SrCaAg2Cu2Si4 in C222; LDA (VWN); density of states within about 0.4 eV of the Fermi level: 0.325 states/eV per atom
Mo1 Nb1 Ni4 Si6 in Pm; MS-B86bl; density of states within about 0.4 eV of the Fermi level: 0.378 states/eV per atom
Y4Hf3ZrSb4 in C2/m; HISS; density of states within about 0.4 eV of the Fermi level: 0.717 states/eV per atom
Cd1 Mg1 Pd3 Si1 in R3m; revTPSS; density of states within about 0.4 eV of the Fermi level: 0.281 states/eV per atom